Calculated properties

Formula  Space group  System  Method  Remark  Result
cubic Y2O3  Ia-3  F on O's site, net spin 1 μB at charge 0 and 0 μB at charge -1, in a metastable form at charge -1  HISS  -  mass-weighted displacement ΔQ between the charge states (0/-1) 2.15 amu^½ Å; largest displacement of an atom between the charge states (0/-1) 0.13 Å
Ni(iPr-dad)2 adsorbed on Al/Ni-terminated NiAl(110) precovered with 21.9 Ni per nm²  -  1.64 nm² cell, iPr-dad: 1,4-diisopropyl-1,4-diazabutadiene  rev-vdW-DF2  -  shortest bond from adsorbate N to surface Ni 1.92 Å; shortest bond from adsorbate C to surface Ni 2.00 Å; shortest bond from adsorbate H to surface Ni 1.81 Å; longest C-C bond length within the adsorbate 1.53 Å; longest Ni-N bond length within the adsorbate 2.04 Å; longest C-N bond length within the adsorbate 1.52 Å
Mo(110) with one threefold-site O atom per two top-layer Mo atoms (2×1 periodicity)  -  C atom (in C11H19O2; bonded to 4 C; one of 2 alike) of reacted 2,2,6,6-tetramethyl-3,5-heptanedione (enol) (split into C11H19O2 (on Mo) and H (on O)), 0.55 nm⁻² coverage  RPBE ΔSCF on r2SCAN+rVV10 geometries  not checked against measurements; other products may be lower  core-level C 1s binding-energy shift (relative to C bonded to 4 C in gaseous Hthd, a mean over 2 such atoms, after adding the adsorbate-free surface's work function) -0.38 eV
α-cristobalite SiO₂(101) surface with 4.9 single silanol groups per nm²  -  N atom (in C6H18N3V; bonded to 2 C and V; one of 3 alike) of the adsorbed product of the step O-H* + V(NMe2)4 → O-V(NMe2)3* + HNMe2, 0.61 nm⁻² coverage  r2SCAN ΔSCF on r2SCAN+rVV10 geometries  its lab check passed, but had no case like this; the product may have lower forms  core-level N 1s binding energy (from the vacuum level of the adsorbate-free surface, calibrated to one measured line) 403.53 eV
gas-phase ligand-exchange TS for BH₂CH₃ + SiH₄ → BH₃ + SiH₃CH₃  -  on the singlet potential energy surface  ωB97X-D3(BJ)  -  Si-C distance (forming bond) 2.02 Å; Si-C Mayer bond order (forming bond) 0.68
(0001)-oriented wurtzite Ga₀.₆₇Sc₀.₃₃N between short-circuited nitrogen-terminated HfN(111) electrodes  -  8-cation-layer film, minority cations ordered in zigzag chains, rocksalt HfN electrodes strained to the film lattice, monodomain with sharp interfaces, at the contact where P points toward the electrode  r2SCAN+rVV10  not checked against measurements; an electrode reconstructed  areal density of contacts from the film's Ga to the electrode's Hf 21.1 per nm²; shortest length of contacts from the film's Ga to the electrode's Hf 3.47 Å; mean length of contacts from the film's Ga to the electrode's Hf 3.48 Å; areal density of contacts from the film's Sc to the electrode's Hf 10.6 per nm²; shortest length of contacts from the film's Sc to the electrode's Hf 3.59 Å; mean length of contacts from the film's Sc to the electrode's Hf 3.59 Å
the aqueous equilibrium [Ni(H2PO4)2(H2O)4] + H2PO4⁻ ⇌ [Ni(H2PO4)3(H2O)3]⁻ + H2O  -  ligand, in any protonation state: phosphate  ωB97M-V/C-PCM//B3LYP-D4 with no outer waters  the same calculation in ωB97M-V/SMD missed its lab check  log10 of the binding constant at 25 °C 5.4
WSi₂  I4/mmm  niobium impurity atoms dissolved, Δμ_i ≤ 0 and vacancy E_f ≥ 0 as the only bounds on the rich limits, no limits from other compounds  RPBE on r2SCAN geometries  not checked against measurements; may not be converged with the cell's size; this route is in doubt  equilibrium activation energy of diffusion as an interstitial, from its most stable site (W-rich) 9.67 eV; equilibrium activation energy of diffusion as an interstitial, from its most stable site (Si-rich) 10.57 eV
bixbyite In₂O₃  -  point defect C_O, total spin moment of 1 μB in the +5 charge state and 0 μB in the +4 charge state, with a metastable structure in the +4 charge state  DFT-HSE06  it has rearranged away from the named sites; one charge is never the lowest (negative U); the same atoms are lower as another defect; an unsure charge correction  transition level above valence band (+5/+4) 1.46 eV; transition level below conduction band (+5/+4) 1.14 eV
an antiparallel bilayer of MgBr2 on GaSe sliding from AbbA BaC to AbbA CbA stacking  -  sites lettered from the bottom, anions in capitals, strained to a common lattice  r2SCAN+rVV10  not checked against measurements; the shear stress is rough  peak interlayer shear stress (out of AbbA BaC stacking) 218 MPa
amorphous In-Ga-Zn oxide (In:Ga:Zn = 5:1:6)  -  Zn atom (bonded to 5 O at 1.95 to 2.38 Å), defect-free, quenched sample 7  r2SCAN with semicore states  such values missed their lab check; a learned potential made the glass  quadrupole coupling C_Q of ⁶⁷Zn -14.2 MHz
A-La₂O₃  -  Zr_La-Al_La complex, charge 0, spin 1/2, about Cs symmetry, nucleus: Al with 4 O at 1.78 to 1.84 Å, 1 Zr at 3.12 Å and 2 La at 3.23 Å, part of the defect, 3.12 Å from the atom with the most spin  DFT-HSE06  this charge is never the stable one; the isotropic part lacks core polarization  principal ²⁷Al hyperfine value (smallest in size) 42.9 MHz; principal ²⁷Al hyperfine value (middle in size) 43.5 MHz; principal ²⁷Al hyperfine value (largest in size) 45.1 MHz